DFT results

When orthorhombic Re₄Os₂Ir (space group Cmcm, no. 63) is calculated with r2SCAN, the calculated density is 21.75 g/cm^3, the decomposition energy (negative if stable) is 10 meV/atom, the E_coh is 7.82 eV atom⁻¹ and the electronic density of states at the Fermi level N(E_F) is 0.52 per eV per atom.

When orthorhombic Cs₂Cu₇Nb₃Te₁₂ (space group Imm2, no. 44) is calculated with r2SCAN, the calculated density is 5.59 g/cm^3, the decomposition energy (negative if stable) is 0 meV/atom and the E_coh is 3.66 eV atom⁻¹.

When trigonal SrAl₂O(BO₃)₂ (space group P312, no. 149) is calculated with r2SCAN, the calculated density is 2.73 g/cm^3, the decomposition energy (negative if stable) is 23 meV/atom and the E_coh is 6.50 eV atom⁻¹.

We ran r2SCAN on orthorhombic AlP (aluminium phosphide) (space group Iba2, no. 45) and found that its calculated density is 2.28 g/cm^3, its decomposition energy (negative if stable) is 56 meV/atom and its E_coh is 4.18 eV atom⁻¹. In the lab, AlP (F-43m) shows a cohesive energy of 4.26 eV per atom (bulk 3D crystal). In the lab, AlP (cubic, F-43m) shows a density of 2.4 g/cm³ (300 K).

We ran r2SCAN on triclinic K₂Ge₂S₅·H₂O (space group P1, no. 1) and found that its calculated density is 2.25 g/cm^3, its decomposition energy (negative if stable) is 27 meV/atom and its E_coh is 3.56 eV atom⁻¹.

When rhombohedral SmMoO₃ (space group R-3, no. 148) is calculated with r²SCAN+U, the calculated density is 7.02 g/cm^3 and the decomposition energy (negative if stable) is 136 meV/atom.

When ZnGa2GeN4 (space group I-4) is calculated with r2SCAN, the calculated density is 6.11 g/cm^3, the decomposition energy (negative if stable) is 18 meV/atom and the E_coh is 4.25 eV atom⁻¹.

When orthorhombic CaMg₅Ta₂O₂N₆ (space group Imm2, no. 44) is calculated with r2SCAN, the calculated density is 6.24 g/cm^3, the decomposition energy (negative if stable) is 123 meV/atom and the E_coh is 5.45 eV atom⁻¹.

When cubic Fe₃Al (triiron aluminide) (space group Fm-3m, no. 225) is calculated with r2SCAN, the calculated density is 6.67 g/cm^3, the decomposition energy (negative if stable) is 46 meV/atom, the E_coh is 4.54 eV atom⁻¹ and the electronic density of states at the Fermi level N(E_F) is 1.13 per eV per atom. In experiments on it, the density is 6.72 g/cm³.

When tetragonal Zn₃SiP₂Se₂ (space group P-4m2, no. 115) is calculated with r²SCAN+rVV10, the calculated density is 4.50 g/cm^3, the decomposition energy (negative if stable) is 45 meV/atom and the E_coh is 3.36 eV atom⁻¹.

We ran r2SCAN on orthorhombic CuMgVO₄(OH) (space group P2₁2₁2₁, no. 19) and found that its calculated density is 3.98 g/cm^3, its decomposition energy (negative if stable) is 43 meV/atom and its E_coh is 4.98 eV atom⁻¹.

When Lu2Hf2N3 (space group C2/m) is calculated with r2SCAN, the calculated density is 12.46 g/cm^3, the decomposition energy (negative if stable) is 80 meV/atom, the E_coh is 6.81 eV atom⁻¹ and the electronic density of states at the Fermi level N(E_F) is 0.26 per eV per atom.

We ran vdW-DF-cx on tetragonal Os₂AlSi₂ (space group I4/mmm, no. 139) and found that its calculated density is 11.53 g/cm^3, its decomposition energy (negative if stable) is 100 meV/atom and its electronic density of states at the Fermi level N(E_F) is 0.64 per eV per atom.

We ran r²SCAN+rVV10 on hexagonal Ba₃ScTe₅ (space group P6₃/mcm, no. 193) and found that its calculated density is 5.89 g/cm^3, its decomposition energy (negative if stable) is 0 meV/atom, its E_coh is 4.41 eV atom⁻¹ and its electronic density of states at the Fermi level N(E_F) is 0.19 per eV per atom.

We ran r2SCAN on LuOF (space group F-43m) and found that its calculated density is 9.46 g/cm^3, its decomposition energy (negative if stable) is 74 meV/atom and its E_coh is 6.76 eV atom⁻¹.

When rhombohedral ordered Ta₀.₇₅Nb₀.₂₅C (space group R-3m, no. 166) is calculated with r2SCAN, the calculated density is 12.73 g/cm^3, the decomposition energy (negative if stable) is 7 meV/atom, the E_coh is 8.27 eV atom⁻¹ and the electronic density of states at the Fermi level N(E_F) is 0.32 per eV per atom.

We ran r²SCAN+rVV10 on triclinic BaSr₂CaSnSeS₄ (space group P1, no. 1) and found that its calculated density is 4.07 g/cm^3, its decomposition energy (negative if stable) is 67 meV/atom and its E_coh is 4.71 eV atom⁻¹.

We ran r²SCAN+rVV10 on trigonal Mg₃Si₂O₅(OH)₄ (space group P31m, no. 157) and found that its calculated density is 2.62 g/cm^3, its decomposition energy (negative if stable) is -6 meV/atom and its E_coh is 5.24 eV atom⁻¹. Experimentally, it has a density of 2.55 g/cm³ (lizardite).

We ran r2SCAN on trigonal Ba₂H₃I (space group P-3m1, no. 164) and found that its calculated density is 4.71 g/cm^3, its decomposition energy (negative if stable) is -13 meV/atom and its E_coh is 3.11 eV atom⁻¹.

We ran rev-vdW-DF2 on Mg2Ir (space group I4/mmm) and found that its calculated density is 8.04 g/cm^3, its decomposition energy (negative if stable) is 23 meV/atom and its electronic density of states at the Fermi level N(E_F) is 0.31 per eV per atom.

We ran r2SCAN on cubic NiCuBe₂ (space group Fm-3m, no. 225) and found that its calculated density is 6.38 g/cm^3, its decomposition energy (negative if stable) is 25 meV/atom, its E_coh is 4.30 eV atom⁻¹ and its electronic density of states at the Fermi level N(E_F) is 0.36 per eV per atom.

We ran r²SCAN+rVV10 on orthorhombic CdGeAs₂ (cadmium germanium arsenide) (space group Pna2₁, no. 33) and found that its calculated density is 5.57 g/cm^3, its decomposition energy (negative if stable) is 6 meV/atom and its E_coh is 3.00 eV atom⁻¹. In the lab, CdGeAs2 (I-42d) shows a density of 5.58 g/cm³ (single crystal, 298 K).

When monoclinic MnFe₂O₅ (space group C2/c, no. 15) is calculated with r²SCAN+U, the calculated density is 5.24 g/cm^3 and the decomposition energy (negative if stable) is 67 meV/atom.

We ran r²SCAN+U on monoclinic Ba₂SrMoO₆ (space group P2₁/c, no. 14) and found that its calculated density is 5.83 g/cm^3 and its decomposition energy (negative if stable) is -19 meV/atom.